crystal & space group & case & functional & result \\
\hline
Ca2CuO3 & Immm & (100) surface, 6.5 Å film & r²SCAN & average distance from each atom to its closest neighbor 1.994 Å; extent of the slab's atomic coordinates along the surface normal 4.725 Å; separation of the closest pair of atoms 1.893 Å \\
Na₂CdSiSe₄ (100) surface & I4̄ & 16.7 Å thick film & GGA-PBEsol & E_surf 0.24 J m-2 \\
Sc₄WRu₅ (110) surface & P4/mmm & 8.9 Å thick film & HSE & average DOS within approximately ±0.2 eV of the Fermi level 0.501 states/eV per atom \\
Cd₃Zn₃STe₅ & P1 & neutral V_Te (site 5 of 5), supercell of 24 atoms & AM05 & calculated largest Eg near the Fermi energy 0.754 eV; calculated energy gap between occupied and unoccupied states 0.754 eV \\